DFT (r2SCAN) run on MgAg2Ge (P4/mmm) finished: V_zz(Ge) = 5.80 ×10²¹ V/m², η_Q(Ge) = 0.00, Ge NQCC (absolute value) = 27.5 MHz, highest zero-field quadrupole resonance frequency of the Ge nuclei = 4.58 MHz
DFT (r2SCAN) run on β1-NiZn (P4/mmm, #123) finished: abs. cross section per particle volume (small sphere in water, 400–700 nm) = 26 μm²/μm³, abs. cross section per particle volume (small sphere in water, 700–1350 nm) = 5.2 μm²/μm³